Relaxed structures from a DFT study of InAlP2 (P-4m2) with Si on 6.25% of the P sites (1.4×10²¹ cm⁻³); ordered alloy, periodic array of neutral dopants, at the undoped r2SCAN lattice

They can include metastable forms, forms that only their symmetry keeps from distorting, and reference structures, such as a clean host or a free molecule. Many lattices were held, and may come from another functional.

A doped cell (Al8In8SiP15), relaxed in r2SCAN on the undoped crystal's lattice:
{"group": "Fmm2", "cell": {"a": 16.066, "b": 16.066, "c": 11.388}, "sites": [["Al", "8d", 0.1243, 0, 0.6244], ["Al", "8d", 0.1287, 0, 0.1279], ["Al", "16e", 0.125, 0.2494, 0.1247], ["In", "8c", 0, 0.1223, 0.8731], ["In", "8c", 0, 0.1253, 0.3739], ["In", "16e", 0.2486, 0.1254, 0.8761], ["P", "4a", 0, 0, 0.5105], ["P", "8b", 0.25, 0.25, 0.0121], ["P", "8c", 0, 0.2491, 0.0107], ["P", "8d", 0.2483, 0, 0.5111], ["P", "16e", 0.125, 0.1254, 0.7371], ["P", "16e", 0.1264, 0.1258, 0.2407], ["Si", "4a", 0, 0, 0.0169]]}
